DFT results

Formula; Space group; Case; Theory; Remark; Result
SrPtGe3 (strontium platinum germanide); I4mm; -; PET-OMat-S (machine-learned potential); -; formation energy from the elements -0.6 eV/atom
Sb2S3; -; I-on-S substitution (I_S) (6-fold site) in a sheet, -0.5% in-plane biaxial strain, 8.33% I doping; DFT (PBEsol); doubtful; "total spin magnetic moment of the cell 0.323 Bohr magnetons; max. atomic spin moment m_s 0.023 Bohr magnetons"
W5Mo2; C2/m; -; DFT (PBE); -; shortest interatomic contact 2.747 Å
CdMg3Te4 (cadmium magnesium telluride); Pm; -; DFT-LDA; -; average electron effective mass 0.13 m₀
HfZrC2; P4/mmm; (110) surface, 9.3 Å film; DFT (PBE); -; workfunction 4.1 eV
MoSi2-type Hf2Cu; I4/mmm; (100) surface, 7.8 Å film; DFT (PBEsol); -; "mean nearest-neighbour (NN) spacing 2.744 Å; separation of the film's two opposite outermost atomic planes 6.132 Å; shortest interatomic contact 2.711 Å"
Ni2SbPS6; P31m; Cu-on-Ni substitution (Cu_Ni), 16.7% Cu substitution; rev-vdW-DF2; doubtful: the moment doesn't fit the electron count, so bands are partly filled on this k-mesh; "total spin magnetic moment of the cell 2.851 Bohr magnetons; max. atomic spin moment m_s 0.472 Bohr magnetons"
Nb3CN2; P-6m2; Hf-on-Nb substitution (Hf_Nb) (next to 3 C and 3 N), substitution level 1/12; PW91; -; density of states within about 0.4 eV of the Fermi energy 0.425 states/eV per atom